Crystal	Space group	Functional	Remark	Result
Pb7Se6Te	C2/m	HISS	-	computed band gap 0.9 eV
CsLiCdO2	P-1, triclinic	SCAN+rVV10	doubtful: it includes the strain energy of another functional's geometry	formation energy -1.5 eV/atom